Computed values

Task: estimate the PBEsol result for chalcopyrite CuGaS2 (space group I-42d) (+0.75% uniaxial strain along [100]).
Answer: electron effective mass m* 0.13 m₀
Experimentally, unstrained CuGaS2 (I-42d) has an electron mass of 0.13 m_e (phase-shift-difference).

Q: What does MACE-MPA-0 (machine-learned potential) give for chromium cobalt sulfide (CrCo₃S₆) (space group R3̄)?
A: The E_f is -0.46 eV/atom.